Calculated properties

We ran r²SCAN+rVV10 on the etch step (*Ge)(*GeH)2Ge• + PF5(g) → (*Ge)(*GeH)2GeF + PF4(g) (the dangling bond taking F from PF5) on Ge(110) with a monolayer of H (one on each outermost Ge atom) (1.36 nm² supercell) and found that its zero-point energy correction to the TS energy with respect to the isolated reactants is -0.05 eV and its ΔZPE of reaction (isolated reactants to isolated products) is -0.07 eV.

When an α-In2Se3-type monolayer of In2SSe2 (S-In-Se-In-Se from the bottom) (coherent reversal at constant lattice from tetrahedral-bottom, octahedral-top, s = all-atom path length, polar form with tetrahedral site at bottom) is calculated with r²SCAN+rVV10 (remark: not checked against measurements), the height of the central anion above the average metal height at s = 0.38 Å is 0.39 angstrom, the height of the central anion above the average metal height at s = 0.77 Å is 0.36 angstrom, the height of the central anion above the average metal height at s = 1.15 Å is 0.30 angstrom, the height of the central anion above the average metal height at s = 1.54 Å is 0.22 angstrom, the height of the central anion above the average metal height at s = 1.92 Å is 0.13 angstrom and the height of the central anion above the average metal height at s = 2.3 Å is 0.05 angstrom.

We ran PBEsol on HSE06 geometries on Rh on Ga's site in wurtzite GaN (space group P63mc) (charge -1, spin 3/2, about C3v symmetry, nucleus: Ga with 4 N at 1.95 to 1.97 Å, 5.16 Å from the atom with the most spin) and found that its ⁶⁹Ga quadrupolar coupling constant C_Q is 6.45 MHz and its site spin magnetisation (Voronoi-cell integration) is 0.002 electrons.

When BHF2* dissociation to BHF* + F* at the (100) surface of rhodium is calculated with r²SCAN+rVV10//rev-vdW-DF2 (remark: not checked against measurements), the reaction energy relative to isolated adsorbed species, without coadsorbate interactions is 0.23 eV.

We ran B3LYP-D4/C-PCM with no outer waters on the [Ni(C3H4N2)2(OH)(H2O)3]⁺ cation in water (octahedral, triplet, ligand bound by 2 ring N, protonated at ring N ×2; ligand, in any protonation state: imidazole) and found that its shortest bond length from Ni to the ligand's ring N is 2.053 Å, its longest bond length from Ni to the ligand's ring N is 2.060 Å, its Ni–O distance to the hydroxido ligand is 2.029 angstrom, its shortest Ni–O_w bond distance is 2.149 angstrom and its longest Ni–OH2 bond length is 2.226 angstrom.

We ran rev-vdW-DF2 on adsorbed Pt(CO) on Pt(111) (remark: this method missed its lab check) and found that its E_f (vs. Pt(s), CH4(g), H2O(g), H2(g)) is 1.72 eV.

We ran DFT-LDA on monolayer TiOCl2 (NbOI2 type) (geometry optimization started from a polar phase) (remark: the same calculation in r2SCAN+rVV10 missed its lab check) and found that its δ_M along the M–O chain axis is 0.152 angstrom.

When the N_O-Zn_In associate in cubic indium oxide (charge +1, spin 1/2, on the In site with 6 O at a mean 2.19 Å, about C1 symmetry, nucleus: O with 1 N at 1.37 Å, 1 Zn at 2.15 Å and 1 In at 2.49 Å, 1.37 Å from the atom with the most spin) is calculated with r²SCAN on HSE06 geometries, the ¹⁷O C_Q is -10.9 MHz and the site spin magnetisation (Voronoi-cell integration) is 0.240 electrons.

We ran r²SCAN on r²SCAN+rVV10 geometries on a Mo atom (bonded to 6 F, and to O of the surface) of intact adsorbed MoF6 on hydroxylated (0001) slab of hexagonal La2O3 (OH coverage: 10.0 nm⁻²) (adsorbate coverage of 0.83 per nm²) (remark: one of several forms of this termination; the surface is metastable, as it has a lower form; a bond of the surface opens; a little less sure, as it converged slowly) and found that its Bader atomic charge q(Mo) in the core-hole final state, hole charge counted is 2.71 e and its adsorbate's uptake of Bader electrons in response to core ionisation (overstates the charge transfer) is 0.81.

We ran r²SCAN ΔSCF on r²SCAN+rVV10 geometries on a C atom (in C2H6N; bonded to 3 H and N; C-N 1.43 Å) of reacted ZrCp(NMe2)3 (split into C9H17N2Zr (on Al and N) and C2H6N (on Al)) on clean AlN(10-10) (adsorbate coverage of 0.59 per nm²) (remark: not checked against measurements; other products may be lower) and found that its C 1s BE shift vs. C bonded to 3 H and N in ZrCp(NMe2)3(g) is -0.23 eV, its initial-state part of the C 1s shift (relative to C bonded to 3 H and N in gaseous ZrCp(NMe2)3) is 1.07 eV and its final-state contribution to the C 1s core-level binding-energy shift relative to C bonded to 3 H and N in gas-phase ZrCp(NMe2)3 is -1.30 eV.

When cleavage of the B–N bond between B(NH2)2 and NHB(NH2)2 by F⁻ (aq), cluster model of BN (explicit solvation by 3 further H2O, 1 mol dm⁻³ etchant, by an associative mechanism) is calculated with LC-ωPBE-D3(BJ)/SMD//B3LYP-D4 (remark: this method missed its lab check; the change with temperature is unreliable), the base-10 logarithm of the per-bond Eyring rate in s⁻¹ at 80 °C and an etchant concentration of 1 mol L⁻¹ is -7.7.

When the gas-phase reaction PtF5 → PtF4 + F is calculated with CCSD(T)//PBE0-D3(BJ) (remark: not checked against measurements; the program warned about an electronic state; spin-orbit coupling is treated only roughly), the ΔH_rxn at 298 K is 126.9 kJ/mol.

We ran r2SCAN meta-GGA on a P vacancy near the interface of HfO2 on InP(001) with In surface termination (8.0 Å into the InP from interface 1, the upper cation-terminated (001) face of InP against HfO2, at a site bonded to 4 In, Fermi level at the VBM of InP, against black P) (remark: one site in one model; not converged with the cell's size; not checked against measurements) and found that its defect formation energy in charge state +3 is 2.15 eV, its defect formation energy in charge state +2 is 2.28 eV and its defect formation energy in charge state +1 is 2.01 eV.

We ran RPBE on Sb diffusion along the Σ5 (210)[001] symmetric tilt grain boundary in fcc Ir (remark: the same calculation in r2SCAN missed its lab check) and found that its energy barrier for migration along [001] of the pair formed by Sb on an Ir site and an Ir vacancy is 2.17 eV, its energy barrier for migration along [1-20] of the pair formed by Sb on an Ir site and an Ir vacancy is 2.47 eV, its energy barrier for Sb interstitial or interstitialcy migration along [001] is 1.20 eV and its energy barrier for Sb interstitial or interstitialcy migration along [1-20] is 1.94 eV.

When a Si atom (bonded to 2 H and 2 Cl, and to O of the surface) of intact adsorbed SiH2Cl2 on hydroxylated w-ZnO(0001) with a bridging OH coverage of 5.6 nm⁻² (adsorbate coverage of 0.92 per nm²) is calculated with r²SCAN ΔSCF on r²SCAN+rVV10 geometries (remark: not checked against measurements; the slab has an unscreened polarization field; at best metastable, as a reacted form is lower; a bond of the surface opens), the Si 2p3/2 binding energy shift with respect to Si bound to 2 H and 2 Cl atoms in gaseous SiH2Cl2 is -3.54 eV, the initial-state Si 2p3/2 binding-energy shift vs. Si bound to 2 H and 2 Cl in SiH2Cl2(g) is -1.95 eV and the core-hole screening contribution to the Si 2p3/2 BE shift (referenced to Si with 2 H and 2 Cl bonded neighbors in SiH2Cl2 vapor) is -1.59 eV.

We ran B3LYP-D4/C-PCM on the first transition state in the aqueous cleavage of the Sc-O bond of Sc(OH)F(H2O)-OSc(OH)2(H2O) (a cluster model of Sc2O3) by H2O2 (keeping its O-O bond) (3 further explicit waters, etchant at 1 mol/L, a path on which the metal first binds the new group; at this point: Sc-O forms) and found that its Sc(central)–O(leaving) bond length is 2.057 angstrom, its imaginary frequency magnitude is 73 cm^-1, its Sc-O distance (forming bond) is 2.951 angstrom and its angle θ between the incipient bond and the bond to the leaving group (LG) is 69 degrees.

We ran HSE06 hybrid DFT on F on O's site in amorphous Ga-Zn oxide (Ga:Zn = 5:1) (remark: a learned potential made the glass; not checked against measurements) and found that its standard deviation over sites of the Fermi level, counted upwards from the conduction band minimum, at which the ion takes two electrons and parts into a neutral O vacancy and a distant ion (charge +1) is 0.30 eV.

When Cd_Si in zinc-blende Ge0.5Si0.5 (space group No. 216) (ordered cell, defect charge -2) is calculated with DFT (PBEsol), the d(Cd–Ge) for the 4 closest Ge atoms is 2.50 angstrom and the stretching force constant between cadmium and each of its 4 nearest germanium atoms is 7.0 eV/Å².

When the band of the antisymmetric Si-O stretch of O bonded to two Si (one mode per cell) at the reacting site after the step O-H* + SiH3(NiPr2) → O-SiH3* + HNiPr2 on a-SiO2 surface at a coverage of 4.1 OH/nm² (1.5 nm² supercell) is calculated with r²SCAN+rVV10 (remark: such values missed their lab check in r2SCAN+rVV10; one small patch, and a learned potential made the glass; the product may have lower forms), the harmonic frequency ω is 1121 cm^-1 and the vibrational wavenumber in the harmonic approximation with hydrogen exchanged for deuterium is 1112 cm^-1.

We ran LAK on r²SCAN geometries on an In atom (neighbours O at 2.01, 2.01, 2.05 and 2.08 Å; nearest metal In at 3.06 Å; 2.52 Å from the defect) at an O vacancy (charge +2; the missing O was bonded to 4 In; nearest metals In at 2.4 Å, In at 2.5 Å, In at 2.5 Å, In at 2.7 Å and Zn at 3.5 Å) in a-InZnO (In:Zn = 2:1) (remark: such values missed their lab check, which had only other elements; a learned potential made the glass) and found that its indium-115 quadrupolar coupling C_Q is 255 MHz and its quadrupole asymmetry parameter η is 0.20.

We ran G0W0@ωB97X-D3(BJ)//ωB97X-D3(BJ) on gaseous OCH2CF3 (name: 2,2,2-trifluoroethoxyl radical) (remark: not checked against measurements) and found that its BE of occupied level 13 (levels counted from the highest, degeneracies grouped) is 17.3 eV, its BE of occupied level 14 (levels counted from the highest, degeneracies grouped) is 18.1 eV, its BE of occupied level 15 (levels counted from the highest, degeneracies grouped) is 19.6 eV, its BE of occupied level 16 (levels counted from the highest, degeneracies grouped) is 20.7 eV, its BE of occupied level 17 (levels counted from the highest, degeneracies grouped) is 22.7 eV and its BE of occupied level 18 (levels counted from the highest, degeneracies grouped) is 25.2 eV.

When the reaction Mg-O + NH3 → Mg-NH2 + H-O of one molecule with one Mg-O bond in MgSiO3 (amorphous) (at the bond with the most stable TS found) is calculated with r²SCAN+rVV10 (remark: barely checked against measurements; a learned potential made the glass; probably about 0.2 eV too low, to judge by coupled cluster on molecules; the search is unsure in glasses with a metal; the attacked bond doesn't fully break; includes the molecule's move from another atom, where it may react more easily), the activation energy relative to the molecule's lowest-energy state next to the bond is 1.20 eV.

We ran ωB97M-V/SMD//B3LYP-D4 on the aqueous cleavage of the Si-H bond of Si(CH3)3-H (a cluster model of hydrogen-rich SiC or SiCO) by HF (3 extra explicit H2O, [etchant] = 1 M, direct route, no adduct) (remark: this method missed its lab check) and found that its ΔE_el(separated reactants → reactant complex) is -17.1 kJ/mol, its relative electronic energy of the TS (Si-F formation, Si-H cleavage, 4 H transfers) vs. separated reactants is 76.2 kJ/mol and its product complex (PC) electronic energy relative to infinitely separated reactants is -95.2 kJ/mol.

We ran HSE06 on r²SCAN geometries on an O atom (neighbours Ga at 1.87 Å (which has 4 O), Ga at 1.93 Å (5 O), Zn at 1.94 Å (4 O); 2.36 Å from the defect) at interstitial H (charge -1; as H on metal; nearest metals Ga at 1.5 Å, Zn at 2.2 Å, Ga at 2.7 Å, Ga at 3.2 Å and Zn at 3.7 Å) in a-GaZnO (Ga:Zn = 2:1) (remark: such values missed their lab check; a learned potential made the glass; usually not the lowest form at this charge) and found that its nuclear quadrupole coupling constant C_Q of ¹⁷O is 3.53 MHz and its quadrupole asymmetry parameter η is 0.38.